DFT results

| crystal | symmetry | theory | result |
|---|---|---|---|
| CaAs2Se4 | P21/c, No. 14 | DFT-r2SCAN | calculated density 4.03 g cm⁻³; energy relative to the most stable decomposition products 78 meV atom⁻¹; atomization energy per atom 3.25 eV per atom |
| V2FeIr | Pccm, No. 49 | DFT-r2SCAN | calculated density 10.96 g cm⁻³; energy relative to the most stable decomposition products 29 meV atom⁻¹; atomization energy per atom 5.69 eV per atom; total density of states (TDOS) at EF 0.60 per eV per atom |